Simulation summary

Within HSE06+D3(BJ), an O dangling bond (backed by one Al and one H) with added H near the interface of amorphous Al2O3 on monolayer WSe2 (1.9 Å from interface 2 on the amorphous Al2O3 side) (remark: one site in one model; includes a wider rearrangement of the stack; a lower structure may be missing; not checked against measurements) is found to have a binding energy (positive if bound) relative to interstitial H 4.8 Å into the amorphous Al2O3 (Fermi level at the VBM of monolayer WSe2) of 0.88 eV, a binding energy (positive if bound) relative to interstitial H 4.8 Å into the amorphous Al2O3 (Fermi level at mid-gap of monolayer WSe2) of 0.88 eV and a binding energy (positive if bound) relative to interstitial H 4.8 Å into the amorphous Al2O3 (Fermi level at the CBM of monolayer WSe2) of 0.43 eV.